Computed values

Sc4AsSe4 [C2/m, No. 12] by PET-OMAD-S (machine-learned potential) → lowest q = 0 optical phonon frequency ν_opt (minus sign if imaginary) 83.06 cm^-1
Pt6InSb [P4/mmm] by GGA-PBEsol → lowest q = 0 optical phonon frequency ν_opt (minus sign if imaginary) 64.84 cm^-1
Si3H12AlN [R3m] by rVV10 → lowest q = 0 optical phonon frequency ν_opt (minus sign if imaginary) -114.6 cm^-1
BaCaPCl [R3m] by PET-MAD-S 1.6 (machine-learned potential) → lowest q = 0 optical phonon frequency ν_opt (minus sign if imaginary) 86.14 cm^-1
RuPb2 [P4/mmm, No. 123] by GGA-PBEsol → lowest q = 0 optical phonon frequency ν_opt (minus sign if imaginary) 54.38 cm^-1
C28H22O2S4 [P21/c, No. 14], at 1.5 gigapascals by rVV10 → lowest q = 0 optical phonon frequency ν_opt (minus sign if imaginary) 16.06 cm^-1
K2GeBr6 [I4/m] by SevenNet-l3i5 (machine-learned potential) → lowest q = 0 optical phonon frequency ν_opt (minus sign if imaginary) 10.46 cm^-1
CaMoN2 [Pmmn] by PET-OMat-S (machine-learned potential) → lowest q = 0 optical phonon frequency ν_opt (minus sign if imaginary) 109.8 cm^-1